According to harmonic transition-state theory on RPBE//rev-vdW-DF2, the reaction CH3C(CH)NCHCHNC(CH)CH3* → CH3C(CH)NCHCHN* + CH3CCH* on Al/Ni-terminated NiAl(110) has a log10 of the forward rate constant in s⁻¹ at 200 °C of -6.0, a log10 of the forward rate constant in s⁻¹ at 300 °C of -2.7, a log10 of the forward rate constant in s⁻¹ at 400 °C of -0.4 and a log10 of the reverse rate constant in s⁻¹ at 300 °C, per site at unit coverages of -4.8. According to harmonic transition-state theory on r2SCAN+rVV10//rev-vdW-DF2, the reaction CNH2* → CNH* + H* on Mo(110) (remark: the same calculation in rev-vdW-DF2 missed its lab check on barriers) has a log10 of the forward rate constant in s⁻¹ at 200 °C of 3.3, a log10 of the forward rate constant in s⁻¹ at 300 °C of 5.0, a log10 of the forward rate constant in s⁻¹ at 400 °C of 6.3 and a log10 of the reverse rate constant in s⁻¹ at 300 °C, per site at unit coverages of -3.1. At the harmonic transition-state theory on r2SCAN+rVV10//rev-vdW-DF2 level, the reaction CH3NC(CH3)NC* + O* → CH2NC(CH3)NC* + OH* on Ir(111) (remark: the same calculation in rev-vdW-DF2 missed its lab check on barriers) shows a log10(kf/s⁻¹) at 200 °C, per site at unit coverages of 1.1, a log10(kf/s⁻¹) at 300 °C, per site at unit coverages of 3.1, a log10(kf/s⁻¹) at 400 °C, per site at unit coverages of 4.5 and a log10 of the reverse rate constant in s⁻¹ at 300 °C, per site at unit coverages of 1.4. At the harmonic transition-state theory on rev-vdW-DF2 level, the reaction SiFI2* → SiFI* + I* on Ru/Si-terminated CsCl-type RuSi(110) (remark: this method missed its lab check on barriers) shows a log10 of the forward rate constant in s⁻¹ at 200 °C of 9.5, a log10 of the forward rate constant in s⁻¹ at 300 °C of 10.1, a log10 of the forward rate constant in s⁻¹ at 400 °C of 10.5 and a log10 of the reverse rate constant in s⁻¹ at 300 °C, per site at unit coverages of 10.6. At the harmonic transition-state theory on optB88-vdW//rev-vdW-DF2 level, the surface reaction SiN(ads) → N(ads) + Si(ads) on Rh(111) (remark: the same calculation in rev-vdW-DF2 missed its lab check on barriers) shows a log10 of the forward rate constant in s⁻¹ at 200 °C of 9.3, a log10 of the forward rate constant in s⁻¹ at 300 °C of 9.9, a log10 of the forward rate constant in s⁻¹ at 400 °C of 10.2 and a log10 of the reverse rate constant in s⁻¹ at 300 °C, per site at unit coverages of 6.1. At the harmonic transition-state theory on RPBE//rev-vdW-DF2 level, surface decomposition of CH4* to CH3* + H* on the Si termination of tetragonal-phase WSi2(112) shows a log10 of the forward rate constant in s⁻¹ at 200 °C of -5.1, a log10 of the forward rate constant in s⁻¹ at 300 °C of -2.5, a log10 of the forward rate constant in s⁻¹ at 400 °C of -0.6, a log10 of the reverse rate constant in s⁻¹ at 300 °C, per site at unit coverages of -6.9 and a log10 of the reactive sticking coefficient at 300 °C of -15.6. At the harmonic transition-state theory on optB88-vdW//rev-vdW-DF2 level, CH3NC(CH3)NCH* → CH3CNCH3* + HCN* on Ru(10-11) (remark: the same calculation in rev-vdW-DF2 missed its lab check on barriers) shows a log10 of the forward rate constant in s⁻¹ at 200 °C of 6.2, a log10 of the forward rate constant in s⁻¹ at 300 °C of 7.3, a log10 of the forward rate constant in s⁻¹ at 400 °C of 8.1 and a log10 of the reverse rate constant in s⁻¹ at 300 °C, per site at unit coverages of 3.2. According to harmonic transition-state theory on rev-vdW-DF2, the reaction Ti(N(CH3)2)2Cl* + Al(CH3)2Cl2* → Ti(N(CH3)2)2(CH3)Cl* + Al(CH3)Cl2* on Al-terminated γ-TiAl(110) (remark: this method missed its lab check on barriers; the program warned about an electronic state; close to its periodic image, so may depend on the cell's size; only an estimate, as no saddle converged) has a log10(kf/s⁻¹) at 200 °C, per site at unit coverages of -1.7, a log10(kf/s⁻¹) at 300 °C, per site at unit coverages of 0.3, a log10(kf/s⁻¹) at 400 °C, per site at unit coverages of 1.7 and a log10 of the reverse rate constant in s⁻¹ at 300 °C, per site at unit coverages of 1.3.